Calculated properties

Pt4PdZn5 (P4/mmm) | PET-MAD-S 1.6 (machine-learned potential) | elastic constant C44: 92.63 GPa | Poisson's ratio (Hill average): 0.336 | longitudinal speed of sound in a polycrystal: 4.181 km/s | transverse speed of sound in a polycrystal: 2.080 km/s | elastic Debye temperature: 287.5 K
Ca2AgAl7 (P4mm), Li substituting for Ag, 1 in 4 | r2SCAN+SOC | substitution energy: 0.6 eV
monoclinic Cu$_4$Al$_2$InGaO$_8$ (C2/m, No. 12) | SevenNet-l3i5 (machine-learned potential) | transverse speed of sound in a polycrystal: 3.214 km/s | elastic Debye temperature: 476.2 K
Hf2ZrS4Se2, V substituting for Zr in a sheet, 1 in 4 | DFT-PBEsol | electron affinity: 5.7 eV
In2GaP2As (Cm), neutral P-on-As antisite, 36-atom cell | DFT-r2SCAN | mean outward shift of the defect site's first shell of neighbours: -0.059 Å | largest shift of a host atom: 0.069 Å
trigonal Li$_2$ZnSi (P$\bar{3}$m1, No. 164) | DFT-r2SCAN | density of states within about 0.4 eV of the Fermi level: 0.072 states/eV per atom
monoclinic Bi$_2$InO$_4$F (C2/m, No. 12), (010)-oriented surface, 3.4 Å thick | r2SCAN+D3(BJ) | ionization energy: 6.6 eV
rhombohedral Cd$_2$HgZn$_2$Se$_5$ (R3m, No. 160), (11$\bar{2}$0)-oriented surface, 6.3 Å thick | DFT-PBEsol | electron affinity: 4.2 eV
tetragonal Ca$_2$RhPt$_3$Ga$_4$ (P$\bar{4}$m2, No. 115), neutral interstitial carbon atom, vs. pure elements, 30 atoms/cell | DFT-HSE06 (remark: doubtful: it includes the strain energy of another functional's geometry) | formation energy: 3.3 eV
hexagonal Ti$_4$C$_2$AsP (P$\bar{6}$m2, No. 187), (11$\bar{2}$0)-oriented surface, 6.3 Å thick | DFT-HSE06 | work function: 4.0 eV
monoclinic La$_2$ScTiO$_6$ (P2$_1$/c, No. 14), (010)-oriented surface, 8.5 Å thick | DFT-HSE06 | largest spin moment on one atom: 0.719 μB
monoclinic GaAl$_4$As$_4$Sb (Cm, No. 8) | GFN1-xTB (tight binding) | volume: 23 Å³ per atom